DFT results

1. F6K2NaSc, (100)-oriented film, t ≈ 12 Å, outermost F atoms replaced with H: DFT (PBEsol) electron affinity χ 1.82 eV
2. (001)-oriented F3Pb surface (#225), 9.0 Å thin film: r2SCAN meta-GGA electron affinity χ 5.48 eV
3. potassium dithiomolybdate (K2MoO2S2) (#15), (001) slab, 8.2 Å thin film: r2SCAN+rVV10 electron affinity χ 3.43 eV
4. (110)-oriented GaMgSc surface (#216), 6.8 Å thin film: HSE06 hybrid DFT electron affinity χ 3.88 eV
5. (100)-oriented Ag2BaGeS4 surface (#23), 10.0 Å thin film: mTASK (remark: doubtful: a label or description may not fit the structure that was computed) electron affinity χ 2.69 eV
6. AlHSiSr, (11-20)-oriented film, slab thickness of about 8 Å: r2SCAN meta-GGA electron affinity χ 3.45 eV
7. (010)-oriented monoclinic Ba2BiO6Sb surface, 6.0 Å thin film: HISS electron affinity χ 2.31 eV
8. LuTeH (P-6m2), (11-20) surface, 5.8 Å film: HISS electron affinity χ 3.23 eV
9. (100)-oriented KNa2P surface (#59), 14.7 Å thin film: HSE06 hybrid DFT electron affinity χ 2.77 eV
10. (010)-oriented Ca2O4Zr surface (#55), 19.6 Å thin film: r2SCAN meta-GGA electron affinity χ 1.15 eV
11. AgInHfS3 (Cmcm), (110) surface, 3.5 Å film: BLYP electron affinity χ 4.29 eV
12. lead hafnate (PbHfO3) (#148), (10-11) slab, 13.9 Å thin film: r2SCAN meta-GGA electron affinity χ 2.55 eV
13. (010)-oriented Mn3O6Re surface (#14), 5.2 Å thin film: r2SCAN meta-GGA (remark: not the ground state) electron affinity χ 4.31 eV
14. SnTe2Zn, neutral Te vacancy defect (VTe) (next to 3 Zn) in a sheet, 36-atom simulation cell: HSE06 hybrid DFT (remark: doubtful) electron affinity χ 4.31 eV
15. Pt3PdSe8 (R-3m), sheet, 2 layers: HSE06+D3(BJ) electron affinity χ 4.92 eV
16. Ga6SSe5, Te at the Se position (TeSe) (site 4 of 5) in a sheet, sublattice concentration 1/15: PBEsol+D3(BJ) (remark: doubtful) electron affinity χ 3.72 eV
17. (110)-oriented Ag3GeS4 surface (#31), 10.2 Å thin film: GAM electron affinity χ 5.83 eV
18. (110)-oriented Ba4Bi2S surface (#12), 8.9 Å thin film: r2SCAN+SOC electron affinity χ 1.97 eV
19. (100)-oriented Na2Se4SiZn surface (#82), 6.7 Å thin film: DFT-LDA electron affinity χ 3.55 eV
20. Pt2STe3 (C2/m), sheet, 1 layer: DFT-LDA electron affinity χ 4.40 eV
21. Cs3H2F (I4/mmm), (110) surface, 9.2 Å film: DFT (PBEsol) electron affinity χ 0.64 eV
22. Mo4S5Se2Te, Sb substituting for Se (site 2 of 2) in a sheet, 1 in 8: r2SCAN meta-GGA (remark: doubtful) electron affinity χ 5.14 eV
23. (100)-oriented α-sodium monouranate surface, 14.2 Å thin film: mTASK electron affinity χ 3.24 eV
24. (100)-oriented HKPd surface (#63), 8.2 Å thin film: DFT (PBEsol) electron affinity χ 2.75 eV